Simulation summary

1. InGaZnO4 with an amorphous structure, O atom (bonded to 1 In, 1 Ga and 2 Zn; 2.69 Å from the defect) at an O vacancy holding one H (charge -1; as H on metal; the missing O was bonded to 1 In and 2 Ga; nearest metals Ga at 1.5 Å, Zn at 1.6 Å, Zn at 2.3 Å, Ga at 2.5 Å and Ga at 3.0 Å): HSE06 on r2SCAN geometries (remark: such values missed their lab check; a learned potential made the glass; metals trap two of the electrons, and in HSE06 such forms are almost never as stable as charge +1) quadrupole coupling C_Q of ¹⁷O -2.41 MHz